First-principles data

Crystal; Space group; Case; Theory; Remark; Result
Sn8EuCa3; P-3m1, No. 164; -; GGA-PBEsol; -; "ν (Hill average) 0.308; longitudinal wave speed cL in a polycrystal 3.325 km/s; isotropic aggregate VS 1.753 km/s; elastic Debye temperature θD 189.0 K"
TiWNbC3; P3m1; -; HSE; -; ΔHf -0.54 eV per atom
Ba2CuO2F; R-3m; +2% biaxial strain in the (0001) plane; vdW-DF-cx; -; V/N 21.5 Å^3/atom
Cu3Au-type Mn3Ge; -; -1% isotropic strain within the (001) plane; HSE; doubtful; lowest Γ-point phonon frequency excluding acoustic modes (imaginary reported as negative) 151.4 cm⁻¹
BiAsSeTe2; R-3m, No. 166; -; r2SCAN+rVV10; -; CBM effective mass 0.10 m_0
Fe2PbI6; C2/m, No. 12; -; BEEF-vdW; -; net magnetic moment μ 0.89 μ_B/atom
Pd3InSnBi; R3; -; MACE-MPA-0 (machine-learned potential); -; bulk modulus B0 68 GPa
Sn2SrCs2SeS3; Cm, No. 8; -; GGA-PBEsol; -; V/N 31.8 Å^3/atom